Calculated properties

compound	symmetry	system	method	result
Mo8NbW	P-1	-	DFT-r2SCAN	DOS near E_F (about ±0.2 eV) 0.506 states/eV per atom
IrCuAl2	No. 186	-	MACE-MPA-0 (machine-learned potential)	mean atomic volume 14.8 A^3/atom
Ti3Ir2Pt	P4/mmm	-	HISS+SOC	calculated energy band gap 0.00 eV
HfRuTiSi2	No. 119	with the lattice vectors of HfRuNiSi2	DFT-PBEsol	DOS near E_F (about ±0.2 eV) 0.514 states/eV per atom